MgCdO2 in Pmmn by TASK -> calculated smallest direct gap 3.048 eV
BaMg2Sb2O8 in R-3 by DD-RSH-CAM+SOC -> calculated smallest direct gap 5.890 eV